PBEsol run on Cd₂Ge [Fm3̄m, cubic] finished: density of states N(E) averaged over approximately EF ± 0.4 eV = 0.260 states/eV per atom
r2SCAN run on W₃Nb₄ [P1, triclinic] finished: density of states N(E) averaged over approximately EF ± 0.4 eV = 0.784 states/eV per atom
BEEF-vdW run on Al₃Ni₃PtCo [P4mm, tetragonal], neutral vacant Co site, supercell of 32 atoms finished: density of states N(E) averaged over approximately EF ± 0.4 eV = 0.710 states/eV per atom
r2SCAN run on Al₂Co₃Ir₂Ti [P4̄m2, tetragonal], neutral vacant Co site (14-fold site), supercell of 32 atoms finished: density of states N(E) averaged over approximately EF ± 0.4 eV = 0.428 states/eV per atom, electron spin polarization in an energy window around EF = -17.34 %, max. atomic spin moment ms = 2.227 μB
MVS run on BaAg10Zn2 [P-1], neutral Ag vacancy (site 6 of 6), 26-atom cell finished: density of states N(E) averaged over approximately EF ± 0.4 eV = 0.334 states/eV per atom
HSE06 run on Zn₄Pt₄Sr₃ [I4̄3m, cubic] finished: density of states N(E) averaged over approximately EF ± 0.4 eV = 0.325 states/eV per atom, Voigt–Reuss–Hill shear modulus = 20.69 GPa, Young's modulus (Voigt–Reuss–Hill average) = 56.49 GPa, single-crystal elastic constant C11 = 111.8 GPa, single-crystal elastic constant C12 = 48.81 GPa, single-crystal elastic constant C44 = 15.51 GPa
SCAN+rVV10 run on WNb₄C₂N₃ [P6̄m2, hexagonal], Hf atom occupying a W lattice site, sublattice concentration 1/4 finished: density of states N(E) averaged over approximately EF ± 0.4 eV = 0.347 states/eV per atom
HSE06 run on HfPtNi4 [F-43m], Au substituting for Pt, 1 in 4 finished: density of states N(E) averaged over approximately EF ± 0.4 eV = 0.541 states/eV per atom
HSE12s run on Y4AuAsSe2 [P2/m], neutral Au vacancy, 32-atom cell finished: density of states N(E) averaged over approximately EF ± 0.4 eV = 0.449 states/eV per atom
HSE12s run on Pt₃RhCa₂ [R3̄m, rhombohedral], neutral H interstitial defect, supercell of 24 atoms finished: density of states N(E) averaged over approximately EF ± 0.4 eV = 0.434 states/eV per atom
HSE06 run on Nb₃Ti₅N₈ [P1̄, triclinic] finished: density of states N(E) averaged over approximately EF ± 0.4 eV = 0.352 states/eV per atom
HSE06 run on BaIr2 [P4332] finished: density of states N(E) averaged over approximately EF ± 0.4 eV = 0.502 states/eV per atom
PBEsol run on Fe₃Zr₂Si [P6₃/mmc, hexagonal], Hf atom occupying a Zr lattice site, 8.33% Hf doping finished: density of states N(E) averaged over approximately EF ± 0.4 eV = 0.697 states/eV per atom, electron spin polarization in an energy window around EF = -13.31 %, net μ_spin per cell = 23.15 μB, max. atomic spin moment ms = 1.555 μB
PBEsol run on RhP3 [Im-3], neutral P-on-Rh antisite, 32-atom cell finished: density of states N(E) averaged over approximately EF ± 0.4 eV = 0.183 states/eV per atom
SOGGA run on Ti2PdZn [F-43m], Ga substituting for Zn, 1 in 8 finished: density of states N(E) averaged over approximately EF ± 0.4 eV = 0.863 states/eV per atom, electron spin polarization in an energy window around EF = 72.00 %, net μ_spin per cell = 17.1 μB, max. atomic spin moment ms = 1.081 μB
OFR2 run on Sc₆ON₄ [C2/m, monoclinic] finished: density of states N(E) averaged over approximately EF ± 0.4 eV = 0.276 states/eV per atom, ΔE_mix vs. C2/m Sc₆N₅ and C2/m Sc₆O₅ = -38.29 meV/atom
r2SCAN run on AlZn₇Ca₂ [P4̄m2, tetragonal], Sc atom occupying a Ca lattice site, sublattice concentration 1/8 finished: density of states N(E) averaged over approximately EF ± 0.4 eV = 0.415 states/eV per atom
r2SCAN+SOC run on Pt₃W [P6₃/mmc, hexagonal], Nb atom occupying a W lattice site, sublattice concentration 1/6 finished: density of states N(E) averaged over approximately EF ± 0.4 eV = 0.540 states/eV per atom
optB88-vdW run on 2H-tantalum(IV) sulfide, Sn atom occupying a Ta lattice site, sublattice concentration 1/8 (remark: doubtful: the cells may differ in a second way, such as a distortion that only some of them made, so their differences needn't come from the stated change) finished: density of states N(E) averaged over approximately EF ± 0.4 eV = 0.525 states/eV per atom
HSE06 run on SnZr₂ [P4/nmm, tetragonal], Bi atom occupying a Sn lattice site, sublattice concentration 1/8 finished: density of states N(E) averaged over approximately EF ± 0.4 eV = 0.623 states/eV per atom
TM run on Ni2AgZnF8 [Cmmm], neutral Ag-on-Ni antisite, 24-atom cell (remark: not the ground state; doubtful: the average over energy may be far from the value at the Fermi level itself, and can even change the other way) finished: density of states N(E) averaged over approximately EF ± 0.4 eV = 0.449 states/eV per atom, electron spin polarization in an energy window around EF = -1.51 %
LDA run on L12 Cu₃Au, Ga atom occupying an Au lattice site, sublattice concentration 1/8 finished: density of states N(E) averaged over approximately EF ± 0.4 eV = 0.303 states/eV per atom
optB88-vdW run on ordered PtSe₁.₅Te₀.₅ [P2/m, monoclinic] finished: density of states N(E) averaged over approximately EF ± 0.4 eV = 0.305 states/eV per atom
HSE06 run on NiLaO₂ [P4/mmm, tetragonal], Sn atom occupying a Ni lattice site, sublattice concentration 1/8 finished: density of states N(E) averaged over approximately EF ± 0.4 eV = 0.057 states/eV per atom, electron spin polarization in an energy window around EF = -91.12 %, net μ_spin per cell = 2 μB, max. atomic spin moment ms = 1.318 μB
r2SCAN+rVV10 run on CoCuAl2 [Cmme] finished: density of states N(E) averaged over approximately EF ± 0.4 eV = 0.146 states/eV per atom
HSE06 run on Ni₆CoGe [Cm, monoclinic], dopants close together (remark: doubtful: the run may have ended in a false, metastable or unconverged electronic or spin state) finished: density of states N(E) averaged over approximately EF ± 0.4 eV = 0.248 states/eV per atom, electron spin polarization in an energy window around EF = -13.04 %, net μ_spin per cell = 12.27 μB
r2SCAN run on Au₃Y₂Ca₂ [R3̄m, rhombohedral], neutral vacant Ca site, supercell of 28 atoms finished: density of states N(E) averaged over approximately EF ± 0.4 eV = 0.749 states/eV per atom
r2SCAN+rVV10 run on Mn₂CuSe₄ [Fd3̄m, cubic] finished: density of states N(E) averaged over approximately EF ± 0.4 eV = 0.381 states/eV per atom, electron spin polarization in an energy window around EF = 88.15 %, max. atomic spin moment ms = 3.848 μB
optPBE-vdW run on ordered Ta₁.₅Nb₁.₅W₂Mo₂ [Cmmm, orthorhombic] finished: density of states N(E) averaged over approximately EF ± 0.4 eV = 0.640 states/eV per atom
vdW-DF3-opt2 run on BiNiLa [P6₃/mmc, hexagonal] finished: density of states N(E) averaged over approximately EF ± 0.4 eV = 0.573 states/eV per atom
optPBE-vdW run on CoRh₂Fe [I4̄m2, tetragonal] finished: density of states N(E) averaged over approximately EF ± 0.4 eV = 1.414 states/eV per atom, electron spin polarization in an energy window around EF = 3.41 %, max. atomic spin moment ms = 2.517 μB
HSE06 run on Ga₃CuHf₃ [C2/m, monoclinic] finished: density of states N(E) averaged over approximately EF ± 0.4 eV = 0.442 states/eV per atom